| Formula | Space group | Case | Theory | Remark | Specific surface energy [J m-2] |
|---|---|---|---|---|---|
| HfTaGe | P4/nmm | (100) surface, 9.5 Å film | HISS+SOC | doubtful: it includes the strain energy of another functional's geometry | 2.65 |
| La2RuSi | R3m | (11-20) surface, 8.4 Å film | r2SCAN+SOC | doubtful: it includes the strain energy of another functional's geometry | 0.96 |
| TiVN | P3m1 | (11-20) surface, 8.7 Å film | DFT (PBEsol) | - | 3.04 |
| LaScC | Pmmn | (010) surface, 13.7 Å film | r2SCAN+SOC | doubtful: it includes the strain energy of another functional's geometry | 0.91 |
| PtAu5Cu6 | Immm | (001) facet, 5.9 Å thick layer | r2SCAN+SOC | doubtful: it includes the strain energy of another functional's geometry | 1.40 |
| epsilon-iron monosilicide | P2_13 | (001) facet, 8.8 Å thick layer | r2SCAN meta-GGA | - | 2.04 |
| RuRh2Pd | R-3m | (11-20) facet, 5.4 Å thick layer | r2SCAN+SOC | - | 2.53 |
| GaSn2Sb | I-42d | (110) surface, 6.7 Å film | optB88-vdW | doubtful: it includes the strain energy of another functional's geometry | 0.55 |
| FeSi2 | P4/mmm | (110) surface, 7.6 Å film | DFT-LDA | doubtful: it includes the strain energy of another functional's geometry | 2.15 |
| RaTe (radium telluride) | Fm-3m | (001) facet, 10.7 Å thick layer | N12-SX | doubtful: it includes the strain energy of another functional's geometry | 0.24 |
| CoCuInBi | Pmc21 | (110) surface, 6.4 Å film | DFT (PBEsol) | - | 0.61 |
| RuPt4Pd3 | I4/mmm | (100) facet, 3.9 Å thick layer | HSE06 hybrid DFT | doubtful: it includes the strain energy of another functional's geometry | 1.96 |
| HfAuAl | P-6m2 | (11-20) facet, 4.4 Å thick layer | DFT (PBEsol) | - | 1.77 |
| BaIr2PdGa4 | R-3m | (11-20) facet, 10.6 Å thick layer | BEEF-vdW | doubtful: it includes the strain energy of another functional's geometry | 0.96 |
| LiBC | P63/mmc | (11-20) surface, 4.1 Å film | vdW-DF-cx | doubtful: it includes the strain energy of another functional's geometry | 3.26 |
| Y2ScRh3 | P4/mmm | (110) facet, 9.3 Å thick layer | MS1 | doubtful: it includes the strain energy of another functional's geometry | 1.45 |
| Fr2TaOCl5 | I4mm | (100) facet, 7.1 Å thick layer | DFT (PBEsol) | - | 0.08 |
| Rb2AcOsO6 | Fm-3m | (110) facet, 12.3 Å thick layer | SevenNet-l3i5 (machine-learned potential) | - | 0.70 |
| orthorhombic perovskite CaVO3 | - | (100) facet, 10.6 Å thick layer | DFT-LDA | doubtful: it includes the strain energy of another functional's geometry | 1.61 |
| Li3OsO4 | C2/m | (010) surface, 5.8 Å film | HSE06 hybrid DFT | not the ground state; doubtful: it includes the strain energy of another functional's geometry | 1.01 |
| Ba2MgAu | R3m | (11-20) facet, 14.2 Å thick layer | HSE06 hybrid DFT | doubtful: it includes the strain energy of another functional's geometry | 0.42 |
| ScFeSi | P4/nmm | (100) surface, 11.7 Å film | DFT (PBEsol) | - | 2.23 |
| La2Pd6B | R-3m | (0001) facet, 20.5 Å thick layer | optPBE-vdW | doubtful: it includes the strain energy of another functional's geometry | 1.00 |
| MgAuIn | F-43m | (110) facet, 9.1 Å thick layer | MACE-MPA-0 (machine-learned potential) | - | 0.60 |
| Ti4Ir2Co | R-3m | (0001) surface, 13.8 Å film | vdW-DF2 | doubtful: it includes the strain energy of another functional's geometry | 1.36 |
| SrCaInN | Cmcm | (001) facet, 7.4 Å thick layer | r2SCAN+SOC | doubtful: it includes the strain energy of another functional's geometry | 0.67 |
| V8Ir | I4/mmm | (110) facet, 12.6 Å thick layer | HSE06 hybrid DFT | doubtful: it includes the strain energy of another functional's geometry | 3.09 |
| UCuPO | P4/nmm | (100) facet, 5.6 Å thick layer | r2SCAN meta-GGA | doubtful: it includes the strain energy of another functional's geometry | 1.32 |
| Mg2TaN3 | C2/m | (010) surface, 13.9 Å film | optPBE-vdW | - | 3.15 |
| ScZr2Ni2 | P4/mbm | (100) facet, 10.9 Å thick layer | DFT (PBEsol) | - | 1.83 |
| Ca2H3Br | P-3m1 | (11-20) facet, 11.6 Å thick layer | r2SCAN meta-GGA | - | 0.55 |
| TbPd2Ge2 | I4/mmm | (100) surface, 8.4 Å film | r2SCAN meta-GGA | - | 1.36 |